Computed values

- CuInSeS (Pmm2), 1 + 1 superlattice: HSE06 V/N 23.1 Å³ per atom
- Fe1 Hf1 Zn4 (F-43m, No. 216): HISS (remark: doubtful: the gap is so narrow that the bands may be crossed or inverted) theoretical VBM–CBM gap 0.04 eV
- BaSrCa2Ag2 (C2/m), 2 + 2 superlattice: MACE-MPA-0 (machine-learned potential) V/N 36.4 Å³ per atom
- Sc2Pt2Pd2ZnCd (P-4m2), 1 + 1 superlattice: LDA (VWN) N(E) within ~0.4 eV of EF 0.439 states/eV per atom